DFT results

We ran DD-RSH-CAM on interstitial Ru in GaAl3P4 in P-43m (an ordered alloy) and found that its shortest Ru–Al bond length, q = +2 is 2.54 Å, its shortest Ru–Al bond length, q = +1 is 2.50 Å, its shortest Ru–Al bond length, q = 0 is 2.48 Å and its shortest Ru–P bond length, q = -2 is 2.48 Å.